Within rev-vdW-DF2, solid Al3Dy(Me)12 (molecular crystal, space group P21/c, Z = 8 in the primitive cell) is found to have an average length of the Al–C bonds of 2.040 Å, an average length of the Dy–C bonds of 2.509 Å, a mean bridged Al-Dy distance of 3.057 Å, a shortest intermolecular d(H···H) of 2.16 Å, an intermolecular d_min(C···H) of 2.83 Å and a shortest intermolecular d(C···C) of 3.59 Å.
A vacancy of C next to a vacancy of C in C (Fd-3m) (net spin 1 μB at charge +1 and 2 μB at charge 0) was studied in DFT-r2SCAN (remark: the spin is unsure; such values missed their lab check), where its energy released on relaxing charge state +1 from the equilibrium geometry of charge state 0 to its own equals 0.11 eV, its Huang–Rhys factor S for relaxation in charge state +1 from the geometry of charge state 0 equals 1.6, its effective phonon frequency ħΩ for charge state +1 in the +1/0 configuration coordinate diagram equals 68 meV, its energy released on relaxing charge state 0 from the equilibrium geometry of charge state +1 to its own equals 0.12 eV, its Huang–Rhys factor S for relaxation in charge state 0 from the geometry of charge state +1 equals 1.7 and its effective phonon frequency ħΩ for charge state 0 in the +1/0 configuration coordinate diagram equals 73 meV.
The point defect Co_Zr in baddeleyite (zirconium(IV) oxide) (charge +1, spin 2, about C1 symmetry, nucleus: Zr with 7 O at 2.04 to 2.28 Å, 3.15 Å from the atom with the most spin) was studied in DFT-HSE06 (remark: not checked against measurements; a lower, rearranged state exists; the ground state is unsure), where its C_Q(⁹¹Zr) equals -26.8 MHz and its asymmetry of the EFG tensor equals 0.55.
The reaction Si2H6(g) → SiH3* + SiH3* (dissociative adsorption; SiH3 goes to the N atom and SiH3 to the Al atom) at two bonded surface atoms (bare Al and bare N) on bare AlN (11-20) surface (slab area 1.07 nm² per cell) was studied in transition-state theory on r2SCAN+rVV10 (remark: this method missed its lab check on barriers; a higher saddle may lie on the way), where its log10(k/s⁻¹) from the adsorbed state at 1100 °C equals 12.3 and its log10(k/s⁻¹) from the adsorbed state at 1350 °C equals 12.5.
One impact of a neutral 75 eV Ar atom on clean W(110) (normal incidence, impact parameter 0.87 Å to a topmost W and 0.84 Å to a second W 2.1 Å below the top, T = 0 K, at maximum force on the projectile) was studied in DFT-r2SCAN (remark: not checked against measurements; one trajectory, not a mean), where its potential energy with respect to the substrate at rest and the projectile at infinite separation equals 39.91 eV.
Within HSE06 (partly with r2SCAN force constants) + T-matrix and Boltzmann transport, V on In's site in ZnInGaO4 (R3m) (ordered model, charge +2, no free-carrier scattering, 1e20 defects/cm³) (remark: the same calculation in r2SCAN missed its lab check on dopants that give free carriers; the defect's scattering is probably a little low; the change in the bonds probably reaches beyond the atoms calculated; the real, disordered material conducts heat much less well) is found to have a mean phonon relaxation rate due to defect scattering at 1 THz of 1.3 ns⁻¹ and a mean phonon relaxation rate due to defect scattering at 1.5 THz of 7.8 ns⁻¹.
Within LDA on r2SCAN+rVV10 geometries, a vacuum-separated HfO2 (010) slab containing 6 cation planes and constructed from the non-centrosymmetric orthorhombic structure (space group Pca2_1) (polar axis c, 2×1 cell, bare, doped with 2 Al for Hf and 1 O vacancy per 53 Å² cell, dopants in the outermost cation layer at the face with the higher vacuum level before doping) (remark: the same calculation in r2SCAN+rVV10 missed its lab check; the doped film is only metastable with the dopants in the middle) is found to have an energy of segregation from the centre of the film (negative if exothermic) of -0.480 eV per Al.
Within DFT-PBEsol, Tb-substituted m-phase ZrO2 (P21/c) with a Tb cation fraction of 12.5% and a compensating O-vacancy fraction of 3.12% (zero stress, one Zr28Tb4O62 special quasirandom structure (SQS)) (remark: not checked against measurements) is found to have a smallest of the three pseudocubic lattice parameters of 5.178 Å, a middle pseudocubic lattice parameter of 5.230 Å and a pseudocubic long-axis length of 5.327 Å.